Computed values

With DFT-PBEsol, we obtain for Cs2NaBi (P63/mmc) a C33 of 15.16 GPa, a C44 of 7.05 GPa, a ν_VRH of 0.236, a polycrystalline longitudinal elastic wave velocity v_l of 2.104 km/s, an isotropic aggregate V_S of 1.236 km/s and a Debye temperature from elastic constants of 114.0 K. With DFT-r2SCAN, we obtain for GaAl2Sb3 (P3m1) a C33 of 111.3 GPa, a C44 of 29.22 GPa, a ν_VRH of 0.251, an empirical-model Hv of 4.977 GPa, a polycrystalline longitudinal elastic wave velocity v_l of 4.634 km/s and an isotropic aggregate V_S of 2.672 km/s.